- an O vacancy with added N near the interface of amorphous SiO2 on amorphous InGaZnO4, 1.2 Å into the amorphous InGaZnO4 from interface 2: HISS (remark: one site in one model; one charge is only metastable; the defect moves or rebonds away from this site; includes a wider rearrangement of the stack; an unsure charge correction; its depth differs with its charge; the same calculation in HSE06 missed its lab check) thermodynamic charge-state transition energy (+4/+3) measured from the valence band top of amorphous InGaZnO4 5.67 eV